Computed values

Task: estimate the SevenNet-0+D3(BJ) (machine-learned potential) result for CsCdCO3H in P-6m2, #187 (remark: doubtful: it relaxed to a cell whose proportions differ from the given one's by over 8%).
Answer: lowest q = 0 optical phonon frequency ν_opt (minus sign if imaginary) -194.4 cm-1

Task: estimate the PBEsol result for AlGa3AsSb3 in P3m1 (-1% biaxial strain in the (0001) plane).
Answer: density of electronic states g(E) within roughly 0.2 eV on either side of the Fermi level 0.033 states/eV per atom, energy relative to the unstrained structure 2.407 meV per atom and mean in-plane normal stress in the tension-positive convention -1.324 GPa

Task: estimate the AM05 result for Pb4SnSe3Te2 in I4mm (remark: doubtful: it includes the strain energy of another functional's geometry).
Answer: formation energy from the elements -0.48 eV/atom

Q: What does PET-MAD-S 1.6 (machine-learned potential) give for GaZn4Pt2Si in P-6, #174?
A: The formation energy from the elements is -0.43 eV/atom.

Q: What does TASK give for Ga2Al4As3N3 in P3m1?
A: The reflectance at 589 nm is 20.32 %, the n(589 nm) is 2.640, the extinction coefficient at 589 nm is 0.041, the n(193 nm) is 2.342 and the extinction coefficient at 193 nm is 2.552.

Task: estimate the r2SCAN result for Al2Ga5N7 in Imm2, #44 (Imm2 site ordering, fraction of unlike pairs = 43%).
Answer: mass density 5.333 g/cm3, mean NN distance 1.918 Å, unit-cell parameter a 3.159 Å, b-axis length 22.12 Å and c-axis length 4.462 Å

Q: What does r²SCAN-L give for Pt2CoNiAl6 in Pm (+4.5% biaxial strain in the (001) plane, other dimensions held)?
A: The density of electronic states g(E) within roughly 0.2 eV on either side of the Fermi level is 0.342 states/eV per atom.

Task: estimate the SevenNet-0 (machine-learned potential) result for Ni12AlBi3 in P4/mmm (remark: without LO-TO splitting).
Answer: ω_max(Γ) 313 cm-1